Calculated properties

| Formula | Symmetry | Case | Theory | Remark | Result |
|---|---|---|---|---|---|
| MgHfNbAg | P4mm, tetragonal | - | PBEsol | - | heat of formation 0.0 eV atom⁻¹ |
| Sc4FeIr | P4/mmm, tetragonal | - | PBEsol+DMFT | - | maximum long-time d-shell magnetic moment in the paramagnetic phase 0.092 Bohr magnetons; largest instantaneous d-shell moment m_inst 1.641 Bohr magnetons; effective mass enhancement 1.042 |
| Ti3ZrBi2P2 | P3m1, trigonal | - | r2SCAN | - | heat of formation -0.9 eV atom⁻¹ |
| La3Pt7Pd2 | R-3m, rhombohedral | - | HSE06 | - | mean atomic volume 19 Å³/atom |
| anhydrous copper nitroprusside (FeCuC5N6O) | - | +1.6% (110) biaxial strain | MS1 | - | largest atomic spin magnetic moment 0.748 Bohr magnetons |
| ScAgIn2 | Fm-3m, cubic | - | r2SCAN | - | mean atomic volume 21 Å³/atom |
| AgCu3Zn4 | P4/mmm, tetragonal | uniaxial strain ε = +1.5% along [001] | PBEsol | doubtful: the k-mesh, or the interpolation on it, may be too coarse | ΔE vs. the undeformed cell 0.143 meV/atom; tension-positive uniaxial stress 0.029 GPa |
| IrSbP | P21/c, monoclinic | - | SevenNet-0 (machine-learned potential) | - | K0 121 GPa |
| LiTlO | P63mc, hexagonal | - | HSE06+D3 | - | density 7.769 g/cm³; nearest-neighbor distance averaged over all atoms 2.156 Å; lattice constant a 3.271 Å; unit cell dimension c 10.49 Å; d_min(Tl–any atom) 2.468 Å |
| Na2MgSiS4 | I-42m, tetragonal | in the Na2MgGeS4 lattice | HSE06 | - | computed lowest direct bandgap 4.534 eV; harmonic average of the effective mass of holes over crystal directions 1.001 mₑ |
| ScRhSn | Pnma, orthorhombic | - | PBEsol | - | Debye temperature from elastic wave velocities 274.3 K |
| Pd4In2SnSb | Pm, monoclinic | - | PBEsol | - | computed energy gap 0.0 eV |